Computed values

When RbCrSe2 (R3m) is calculated with DFT-PBEsol, the magnetic moment is 0.75 μB per atom.
We ran DFT-PBEsol on La6MnZnN2 (I4/mmm) (+2.4% biaxial strain in (110), no Poisson relaxation) and found that its magnetic moment is 0.37 μB per atom.